Calculated properties

Compound; Symmetry; Theory; Remark; Formation energy [eV per atom]
CaTiSnO5; C2/c; MACE-MPA-0 (machine-learned potential); doubtful: it relaxed to a cell whose proportions differ from the given one's by over 8%; -2.59
NbIrIn; P-62m; r²SCAN; -; -0.36
Cd4STe3; Cm; GGA-PBEsol; -; -0.42
KNa5O2S; Cm; GGA-PBEsol; -; -1.11
As2O2Se; I4/mmm; SCAN; doubtful: it includes the strain energy of another functional's geometry; -0.52
TaSe2F; Imma; r²SCAN; -; -1.20
YCuP2; I-4m2; RPA@r2SCAN; doubtful: it includes the strain energy of another functional's geometry; -0.87
RuAuZn2; P4/mmm; HSE; -; -0.19
CdHg2Zn2Se5; R3m; r2SCAN+D4; -; -0.55
MnPdCuGe2; I-4m2; LDA; -; 0.15
Cd6ZnS7; R3m; r²SCAN; -; -0.83
Hf2SiB6; P6/mmm; HSE; -; -0.39
YAl3Si2O10; Pnn2; r²SCAN; -; -3.19
W2V4C5Si; P3m1; AM05; doubtful: it includes the strain energy of another functional's geometry; -0.19
Ti6MoSn; Pm-3; HSE; -; -0.07
ordered NaSe0.25S0.75; P3m1; GGA-PBEsol; -; -0.83
LiNbO3-type ZnPbO3; R3c; MACE-MPA-0 (machine-learned potential); -; -1.21
Li2BaZrO4; I-42m; MACE-MPA-0 (machine-learned potential); -; -2.75
PbZn3Hg2S5Se; Cm; PET-MAD-S 1.6 (machine-learned potential); -; -0.63
CuAl4Si; R-3m; OFR2; -; -0.05
Cd2Hg2ZnS5; Cm; PET-MAD-S 1.6 (machine-learned potential); -; -0.62
Mg2ScWSO5; P1; GGA-PBEsol; -; -2.37
HgI2Br; P1; rVV10; -; -0.58
Sr3La4O9; R32; GGA-PBEsol; -; -3.10
rock salt strontium telluride; -; HSE; doubtful: it includes the strain energy of another functional's geometry; -1.95
MgCd2Zn3Te6; P3m1; PBEsol+D3(BJ); -; -0.25
Ba3Sr3SSe3Te2; Cm; vdW-DF-C09; doubtful: it includes the strain energy of another functional's geometry; -2.16
Ga2AlPSb2; Imm2; GGA-PBEsol; -; -0.19
CdCoS2; P-4m2; HSE; "not the ground state; doubtful: it includes the strain energy of another functional's geometry"; -0.54
AlPtNiZn; I-4m2; rSCAN; doubtful: it includes the strain energy of another functional's geometry; -0.67
ZnAsTe; Pmn21; r2SCAN+rVV10; doubtful: it includes the strain energy of another functional's geometry; -0.06
BaMgO2; P4/nmm; SevenNet-l3i5 (machine-learned potential); -; -2.56